formula & space group & case & functional & remark & m$_e$* [mₑ] \\
\hline
monoclinic FrLiAg$_2$S$_2$ & C2/m & - & WC & doubtful & 0.53 \\
ZrBrCl & P21/m & sheet, 1 layer & HSE06+D3 & doubtful & 0.55 \\
rhombohedral TiSnPtS$_6$ & R3 & two-dimensional (2D) nanosheet, 1 layer & mTASK & - & 1.14 \\
Ge6TeSeS4 & Cm, #8 & - & rev-vdW-DF2 & - & 0.25 \\
hexagonal CaHgO$_2$ & P6$_3$/mmc & - & HISS & - & 0.77 \\
monoclinic CuAgC$_8$N$_6$ & Cm & - & rev-vdW-DF2 & doubtful & 3.91 \\
trigonal RbLiSnF$_6$ & P312 & - & PBEsol & - & 0.78 \\
orthorhombic BeZnS$_2$ & Pmn2$_1$ & - & PBEsol & - & 0.39 \\